DFT results

According to HSE06@PBE, monoclinic GeSi₂O₆ (space group C2) (biaxially strained by +1.5% in the (010) plane) has a theoretical band gap of 6.22 eV. According to PBE+D3(BJ), 6H-SiC (space group P63mc) (started as P63mc (form 2)) has a theoretical band gap of 2.10 eV. Experiment gives it a band gap of 3.0 eV (6H, 298 K). At the SCAN level, monoclinic sodium plumbite (Na₂PbO₂) (space group C2/c) shows a theoretical band gap of 2.09 eV. At the WC level, tetragonal titanium monoxide (TiO) (space group P4₂/mmc) (P = 10 GPa) shows a theoretical band gap of 0.00 eV. According to GW (G0W0 from PBE), trigonal zinc silicon nitride (ZnSiN₂) (space group P3m1) (biaxially strained by +1.5% in the (0001) plane) has a theoretical band gap of 1.79 eV. According to RPBE, monoclinic Y₃Sc₂InN₆ (space group Cm) (+1.5% shear deformation between [100] and [010]) has a theoretical band gap of 0.69 eV. At the PBEsol+SOC level, tetragonal Sc₂Al₂As₃N (space group I4/mmm) shows a theoretical band gap of 0.00 eV. According to WC, trigonal Pb₂CdS₂Se (space group P3̄m1) has a theoretical band gap of 0.50 eV.